PET-OMAD-S (machine-learned potential) predicts that Pb$_3$S$_2$Se (#44) (remark: doubtful) has a bulk modulus K of 51 GPa.

PET-OMat-S+D3(BJ) (machine-learned potential) predicts that Sb$_2$SeSI$_2$ (#26) has a bulk modulus K of 22 GPa.

SevenNet-0 (machine-learned potential) predicts that LaCeB$_4$C$_4$ (#83) has a bulk modulus K of 145 GPa.

In the lab, CaTiO3 (perovskite, Pnma) shows a bulk modulus of 177 GPa (isotropic aggregate). PET-OMat-S+D3(BJ) (machine-learned potential) predicts that cubic calcium titanate has a bulk modulus K of 182 GPa.

r2SCAN+D3(BJ) predicts that InAlGaN$_3$ (#9) has a bulk modulus K of 185 GPa.

GFN1-xTB (tight binding) gives Ga$_4$Al$_2$P$_3$SbAs$_2$ (#8) a bulk modulus K of 64 GPa.

PBEsol gives TaW$_2$Mo$_2$C$_5$ (#156) a bulk modulus K of 371 GPa.

PBEsol predicts that Ca$_3$CO (#221) has a bulk modulus K of 72 GPa.

PET-MAD-S 1.6 (machine-learned potential) predicts that TeMoO$_6$ (#123) has a bulk modulus K of 211 GPa.

MACE-MPA-0 (machine-learned potential) predicts that CoPdSi2 (P21) has a bulk modulus K of 197 GPa.

MACE-MPA-0 (machine-learned potential) predicts that Sc$_2$InN$_3$ (#139) has a bulk modulus K of 176 GPa.

MACE-MPA-0 (machine-learned potential) predicts that Sb$_3$As$_4$P (#160) (remark: doubtful: it relaxed to a cell whose proportions differ from the given one's by over 8%) has a bulk modulus K of 39 GPa.

SevenNet-l3i5 (machine-learned potential) gives HfTiSi4 (Amm2) a bulk modulus K of 149 GPa.

PBE predicts that NiCuAl$_3$ (#156) has a bulk modulus K of 119 GPa.

PBE gives Cd$_2$AlCr$_3$S$_8$ (#166) a bulk modulus K of 81 GPa.

PET-OMat-S+D3(BJ) (machine-learned potential) predicts that Hf$_2$ZrS$_6$ (#12) has a bulk modulus K of 42 GPa.

PBE gives LaYScAlO6 (R3) a bulk modulus K of 154 GPa.

PBEsol predicts that CsPbBrCl$_2$ (#123) has a bulk modulus K of 24 GPa.

PET-MAD-S 1.6 (machine-learned potential) gives Cu4Zn2ZrGeS8 (Amm2) a bulk modulus K of 78 GPa.

PET-OMAD-S+D3(BJ) (machine-learned potential) gives K2AuAs (Cmcm) a bulk modulus K of 28 GPa.

PET-MAD-S 1.6 (machine-learned potential) predicts that ordered Sn$_{0.5}$Ge$_{0.25}$Si$_{0.25}$ (#25) has a bulk modulus K of 53 GPa.

SevenNet-l3i5 (machine-learned potential) predicts that HfSiC$_2$ (#160) (remark: doubtful: the cell is unstable against strain in DFT) has a bulk modulus K of 166 GPa.

r2SCAN+rVV10 predicts that aluminum sulfide (#167) has a bulk modulus K of 108 GPa.

PET-MAD-S 1.6 (machine-learned potential) predicts that IrCuAl2 (P4/mmm) has a bulk modulus K of 154 GPa.